Calculated properties

Formula	Space group	System	Method	Average volume per atom [A^3/atom]
Sn2Sb2Te3S2	Cm	biaxial ε∥ = -1.5%, (100) plane	LDA	28.3
ScCa2TaO6	Fm-3m	-	TPSS	13.1
Ti2TaV3C4	P-3m1	under an applied pressure of 8 GPa	PBEsol	10.9
Y2FeAu	P4/mmm	-	WC	20.5